Simulation summary

aluminum (111) (clean starting surface, added oxygen coverage 10.9 nm⁻²), recoil ejection of Al from the surface, kick along the outward normal to the Al atom, which has 9 Al-Al and 3 Al-O bonds to the surface and lies 0.68 Å below the highest atom, 0.83 nm² cell at 0 K, one trajectory after a recoil of 9.519 eV / r2SCAN molecular dynamics / force on Al at 6.62 fs (positive back toward the surface) 1.27 eV/Å / force on Al at 13.46 fs (positive back toward the surface) 0.64 eV/Å / force on Al at 19.24 fs (positive back toward the surface) 1.50 eV/Å / force on Al at 26.53 fs (positive back toward the surface) 4.47 eV/Å / force on Al at 33.54 fs (positive back toward the surface) 2.93 eV/Å / force on Al at 43.32 fs (positive back toward the surface) 2.43 eV/Å